We ran PBEsol on Ga1 Ge1 In1 Se3 (Fmm2) and found that its a-axis length is 5.569 angstrom, its unit-cell edge length b is 5.585 angstrom, its cell parameter along the c axis is 17.17 angstrom, its D<sub>calc</sub> is 6.144 g/cm³, its mean nearest-neighbour distance is 2.736 angstrom and its mean Se–neighbor distance (5 nearest neighbors) is 2.782 angstrom.